Computed values

[PBEsol] moissanite-6H (SiC): energy relative to the R3m phase = -0.16 meV/atom